Computed values

orthorhombic Ag₃Ge₂ [Pmma, orthorhombic] | r²SCAN | calculated density 7.92 g/cm3 | formation energy with respect to competing phases 43 meV atom⁻¹ | cohesive energy 3.23 eV/atom | Fermi-level density of states 0.21 per eV per atom
TiV2Al [I4/mmm] | PBEsol | calculated density 5.13 g/cm3 | formation energy with respect to competing phases 62 meV atom⁻¹ | Fermi-level density of states 1.54 per eV per atom
cubic Hg₄KSbTe₃ [P4̄3m, cubic] | r2SCAN+rVV10 | calculated density 7.26 g/cm3 | formation energy with respect to competing phases 107 meV atom⁻¹ | cohesive energy 1.80 eV/atom | Fermi-level density of states 0.01 per eV per atom
InAs (indium(III) arsenide) | r²SCAN | calculated density 5.53 g/cm3 | formation energy with respect to competing phases -308 meV atom⁻¹; vs lab value: density = 5.66 g/cm³ (given as specific gravity)
trigonal Ni₃Ti₂As₄ [P3m1, trigonal] | r2SCAN+rVV10 | calculated density 6.89 g/cm3 | cohesive energy 4.65 eV/atom | Fermi-level density of states 0.712 per eV per atom
monoclinic ZrScAg₃Te₅ [C2/m, monoclinic] | r²SCAN | calculated density 6.33 g/cm3 | formation energy with respect to competing phases 4 meV atom⁻¹ | cohesive energy 3.69 eV/atom
triclinic AuPdGd₂Se₅ [P1, triclinic] | r2SCAN+rVV10 | calculated density 7.83 g/cm3 | formation energy with respect to competing phases 92 meV atom⁻¹ | cohesive energy 4.59 eV/atom | Fermi-level density of states 0.25 per eV per atom
monoclinic Bi₃RhCa₃ [C2/m, monoclinic] | r²SCAN | calculated density 7.07 g/cm3 | formation energy with respect to competing phases 84 meV atom⁻¹ | cohesive energy 3.40 eV/atom | Fermi-level density of states 0.56 per eV per atom
monoclinic TiGaBa₃N₄ [C2/c, monoclinic] | r²SCAN | calculated density 5.36 g/cm3 | formation energy with respect to competing phases 22 meV atom⁻¹ | cohesive energy 4.70 eV/atom
cubic Sn₄CuRu₇Fe₄ [P4̄3m, cubic] | r²SCAN | calculated density 10.34 g/cm3 | cohesive energy 5.06 eV/atom | Fermi-level density of states 0.205 per eV per atom
trigonal MnNiTe₃ [P3m1, trigonal] | r2SCAN+rVV10 | calculated density 7.18 g/cm3 | formation energy with respect to competing phases 27 meV atom⁻¹ | cohesive energy 3.52 eV/atom | Fermi-level density of states 0.32 per eV per atom
rhombohedral Si₆B₇P₇H₃₆ [R3m, rhombohedral] | r²SCAN | calculated density 0.92 g/cm3 | formation energy with respect to competing phases 31 meV atom⁻¹ | cohesive energy 3.30 eV/atom
cubic Rh₃FeSc₄ [Im3̄m, cubic] | r²SCAN | calculated density 6.82 g/cm3 | formation energy with respect to competing phases 80 meV atom⁻¹ | cohesive energy 5.40 eV/atom | Fermi-level density of states 0.41 per eV per atom
orthorhombic TiGa₂S₅ [Pmma, orthorhombic], treated as non-magnetic | r2SCAN+rVV10 | calculated density 3.25 g/cm3 | cohesive energy 4.29 eV/atom
Cu5NbO4 [P1] | r²SCAN | calculated density 6.16 g/cm3 | formation energy with respect to competing phases 80 meV atom⁻¹ | cohesive energy 4.89 eV/atom | Fermi-level density of states 0.02 per eV per atom
orthorhombic Lu₂TeO₆ (lutetium tellurate) [Aea2, orthorhombic], treated as non-magnetic | r²SCAN | calculated density 8.40 g/cm3 | cohesive energy 5.76 eV/atom
monoclinic CrAu₂PtO₆ [P2/m, monoclinic] | r2SCAN+U | calculated density 10.17 g/cm3 | formation energy with respect to competing phases 33 meV atom⁻¹ | Fermi-level density of states 0.27 per eV per atom
monoclinic Fe₂P₃O₁₀Cl [C2, monoclinic] | r²SCAN | calculated density 2.60 g/cm3 | formation energy with respect to competing phases 29 meV atom⁻¹ | cohesive energy 5.12 eV/atom
Bi2ZnZrO6 [P21/c] | r2SCAN+rVV10 | calculated density 8.11 g/cm3 | formation energy with respect to competing phases 65 meV atom⁻¹ | cohesive energy 5.07 eV/atom
monoclinic Al₂MnCaO₆ [C2/c, monoclinic] | r2SCAN+U | calculated density 3.72 g/cm3 | formation energy with respect to competing phases 49 meV atom⁻¹
rhombohedral W₂N₃ (ditungsten trinitride) [R3̄c, rhombohedral] | r²SCAN | calculated density 12.62 g/cm3 | cohesive energy 6.62 eV/atom | Fermi-level density of states 0.027 per eV per atom
monoclinic Sc₂Mg₂Se₅ [C2/m, monoclinic] | r2SCAN+rVV10 | calculated density 4.39 g/cm3 | formation energy with respect to competing phases 47 meV atom⁻¹ | cohesive energy 4.55 eV/atom
trigonal Mo₂Cu₂Te₅ [P312, trigonal] | r2SCAN+rVV10 | calculated density 7.38 g/cm3 | formation energy with respect to competing phases 23 meV atom⁻¹ | cohesive energy 3.85 eV/atom | Fermi-level density of states 0.12 per eV per atom
tetragonal Si₃As₂Se₃ [P4̄, tetragonal] | r2SCAN+rVV10 | calculated density 4.25 g/cm3 | formation energy with respect to competing phases 59 meV atom⁻¹ | cohesive energy 3.86 eV/atom